First-principles data

1. Cd2Hg4Se3Te3 in Cm, Ga substituting for Hg (next to 2 Se and 2 Te), 1 in 12: DFT-PBEsol (remark: doubtful) ΔE_sub -0.21 eV
2. Cl6 Mg2 Mn1, substitutional sulfur on the chlorine site (next to 1 Mg and 2 Mn) in a sheet, 1 in 18: DFT-HSE06 (remark: doubtful: it includes the strain energy of another functional's geometry) ΔE_sub 2.68 eV
3. barium disilicide (BaSi2) in R-3m, #166, substitutional gallium on the silicon site (site 2 of 2), 1 in 16: DFT-r2SCAN ΔE_sub -0.23 eV
4. Al3 Cu2 in P-3m1, #164, substitutional palladium on the copper site, 1 in 12: DFT (LDA) (remark: doubtful: it includes the strain energy of another functional's geometry) ΔE_sub -1.72 eV
5. Al1 F6 Ir1 in R-3, #148, substitutional ruthenium on the iridium site, 1 in 4: DFT-HSE06 ΔE_sub -1.44 eV
6. O6 Sr1 Ta3 in R3m, #160, substitutional potassium on the strontium site, 1 in 5: DFT-r2SCAN ΔE_sub 0.15 eV
7. In3Ga2P5 in C2, Ge substituting for P (site 1 of 3), 1 in 15: PET-OMAD-S (machine-learned potential) ΔE_sub 1.27 eV
8. Hg2 Mg1 Te3 in Imm2, #44, substitutional gallium on the magnesium site, 1 in 5: DFT-PBEsol (remark: doubtful) ΔE_sub 1.32 eV
9. O4 Sc2 Zn1 in R3m, #160, substitutional sulfur on the oxygen site (site 2 of 4), 1 in 16: MS-PBEl (remark: doubtful: it includes the strain energy of another functional's geometry) ΔE_sub 3.42 eV
10. trinickel silicide (Ni3Si) in Pm-3m, #221, substitutional rhodium on the silicon site, 1 in 8: DFT-PBEsol ΔE_sub 3.09 eV
11. Co1 Ga5 U1 in P4/mmm, #123, substitutional nickel on the cobalt site, 1 in 4: PET-OMat-S (machine-learned potential) ΔE_sub -0.11 eV
12. w-boron nitride in P63mc, #186, substitutional selenium on the boron site, 1 in 24: DFT-HSE06 (remark: doubtful: it includes the strain energy of another functional's geometry) ΔE_sub 15.60 eV
13. Al1 Ru1 Zr1 in P31m, #157, substitutional zinc on the aluminum site, 1 in 9: MS-PBEl (remark: doubtful: it includes the strain energy of another functional's geometry) ΔE_sub 0.82 eV
14. Nb1 Ru2 Zr1 in P4/mmm, #123, substitutional titanium on the zirconium site, 1 in 8: DFT-r2SCAN ΔE_sub -0.16 eV
15. FeGa3 in P42/mnm, Mn substituting for Ga (3-fold site), 1 in 24: PET-OMat-S (machine-learned potential) ΔE_sub 1.32 eV
16. MoPt3 in P4/mmm, Mn substituting for Mo, 1 in 9: OFR2 (remark: doubtful: it includes the strain energy of another functional's geometry) ΔE_sub 0.13 eV